Computed values

We ran HSE06 on r²SCAN geometries on an O atom (bonded to 1 In, 1 Ga and 1 Zn at 1.83 to 2.21 Å) in amorphous InGaZnO4 of low density (5.24 g/cm³) (defect-free, quenched sample 8) (remark: such values missed their lab check; a learned potential made the glass) and found that its ¹⁷O quadrupole coupling constant (C_Q) is 5.14 MHz.